crystal  symmetry  case  functional  remark  result
alpha-quartz silica  #154  F–C defect pair (F_O–C_Si), total magnetic moment 1 μB for q = 0 and 0 μB for q = -1, metastable configuration at q = -1  HSE06  it has rearranged away from the named sites; such values missed their lab check  FWHM at 0 K of the luminescence from hole capture by a centre of charge -1 0.82 eV
interstitial Pt in amorphous ZrB2  -  relaxed from the largest voids, site-averaged  RPBE on r2SCAN geometries  not checked against measurements; a learned potential made the glass  solution energy relative to bulk Pt -0.78 eV
amorphous oxide of In and Zn in the atomic ratio 1:1  -  O atom (bonded to 3 In and 2 Zn; 3.30 Å from the defect) at an O vacancy holding two H (charge +2; as one H on metal and a hydroxyl; the missing O was bonded to 3 In; nearest metals In at 1.9 Å, In at 2.3 Å, In at 2.7 Å, Zn at 3.3 Å and Zn at 3.4 Å)  LAK on r2SCAN geometries  such values missed their lab check; a learned potential made the glass; includes a lasting rearrangement of the glass; the sign means little, as η is near 1  ¹⁷O quadrupolar coupling constant C_Q -0.75 MHz
fluorinated (-111)-oriented slab of monoclinic ZrO2 with 18.0 × 10¹⁴ fluorine atoms per cm²  -  ligand transfer F* + SiCl(CH3)3 → Cl* + SiF(CH3)3, which hands Cl to a top Zr atom (originally bonded to 5 F and 3 O), cell area 1.33 nm²  r2SCAN+rVV10  the starting site has a lower form; the surface is metastable, as it has a lower form  Cl-Zr separation at the saddle point (bond formed in the reaction) 2.63 angstrom; Si-F separation at the saddle point (bond formed in the reaction) 1.94 angstrom; r(Si-Cl) at the TS, bond broken 2.57 angstrom; r(F-Zr) at the TS, bond broken 2.06 angstrom; lower bound on the magnitude of the transition-state imaginary frequency 151 1/cm
HfN (hafnium nitride)  #225  Mg impurity, Δμ_i ≤ 0 and vacancy E_f ≥ 0 as the only bounds on the rich limits, no limits from other compounds  RPBE on r2SCAN geometries  the same calculation in r2SCAN missed its lab check  Hf-rich equilibrium activation enthalpy of diffusion via V_Hf, with its most stable site as the zero of energy 4.85 eV; activation energy for Hf-vacancy-mediated diffusion at equilibrium under N-rich conditions, referenced to the most stable site 4.09 eV
(110) face of bare molybdenum  -  ordered monolayer of the alcohol C8H18O (R-OH → RO* + ½ H2, R = octyl), coverage 4.77 molecules nm⁻², 1 per surface cell  rev-vdW-DF2  -  number of gauche defects in the tails 0 per cell; average number of bonds to the surface 3 per molecule; bond length ⟨r(O_mol–Mo_surf)⟩ 2.21 angstrom
amorphous oxide of Ga and Zn in the atomic ratio 5:1  -  Ga atom (with a share of the trapped electrons; neighbours O at 1.86, 1.94 and 1.94 Å; nearest metal Ga at 2.54 Å; 4.01 Å from the defect) at interstitial H (charge -1; as a hydroxyl; nearest metals Ga at 2.3 Å, Ga at 2.3 Å, Zn at 3.0 Å, Ga at 3.0 Å and Ga at 3.1 Å)  LAK on r2SCAN geometries  such values missed their lab check; a learned potential made the glass; the structure isn't a minimum in HSE06; metals trap two of the electrons  ⁷¹Ga NMR quadrupolar coupling parameter C_Q -25.9 MHz; asymmetry parameter η of the electric field gradient tensor 0.51
Fe on Ga's site with added H near the interface of Al2O3 on GaN(0001)  -  at a depth of 3.4 Å in GaN, measured from interface 1 between its Ga face (0001) and Al2O3  r2SCAN  one site in one model; the passivant doesn't stay bonded at the defect; its depth differs with its charge; not checked against measurements  +1/0 trap level above the GaN valence band edge 0.99 eV